r²SCAN predicts that tetragonal Ag5La4Ba (P4/mmm) has a density of 7.09 g/cm³, an energy above competing phases of 19 meV/atom, a cohesive energy of 3.46 eV/atom and a states at Fermi level of 0.79 per eV per atom.
r²SCAN gives orthorhombic manganese monophosphide (MnP) (Pnma) a density of 5.44 g/cm³, a cohesive energy of 3.86 eV/atom and a states at Fermi level of 0.33 per eV per atom. Measurements on it find a density of 5.776 g/cm³ (X-ray).
r²SCAN gives orthorhombic calcium metavanadate (CaV2O6) (Pbcn) a density of 3.89 g/cm³, an energy above competing phases of 10 meV/atom and a cohesive energy of 5.97 eV/atom.
r2SCAN+rVV10 gives triclinic AuTeO3Br (P-1) a density of 6.61 g/cm³, an energy above competing phases of 89 meV/atom and a cohesive energy of 3.35 eV/atom.
r2SCAN+rVV10 gives trigonal GaBiTeO6 (P-31c) a density of 7.28 g/cm³, an energy above competing phases of -6 meV/atom and a cohesive energy of 4.35 eV/atom.
r2SCAN+rVV10 predicts that tetragonal Cd2TeSe (P-4m2) has a density of 5.70 g/cm³, an energy above competing phases of 14 meV/atom and a cohesive energy of 2.56 eV/atom.
PBEsol gives cubic Rh6Sc2P (Fm-3m) a density of 9.11 g/cm³, an energy above competing phases of -23 meV/atom and a states at Fermi level of 0.80 per eV per atom.
r2SCAN+rVV10 gives orthorhombic WVSe4 (Pmmn) a density of 7.41 g/cm³, an energy above competing phases of 35 meV/atom and a cohesive energy of 4.72 eV/atom.
r²SCAN gives NaCrO(AsO4) (C2/c) a density of 4.21 g/cm³, an energy above competing phases of 3 meV/atom, a cohesive energy of 4.57 eV/atom and a states at Fermi level of 0.08 per eV per atom.
r²SCAN predicts that trigonal CdCuLaAs2 (P3m1) has a density of 6.63 g/cm³, an energy above competing phases of 26 meV/atom and a cohesive energy of 3.73 eV/atom.
HSE06 predicts that trigonal InTiZrN (P-3m1) has a density of 7.05 g/cm³ and an energy above competing phases of 26 meV/atom.
r2SCAN+rVV10 gives tetragonal zirconium silicon telluride (ZrSiTe) (P4/nmm) a density of 6.10 g/cm³, an energy above competing phases of -43 meV/atom, a cohesive energy of 5.33 eV/atom and a states at Fermi level of 0.21 per eV per atom. In experiments on it, the density is 6.309 g/cm³ (tetragonal, X-ray density from lattice parameters).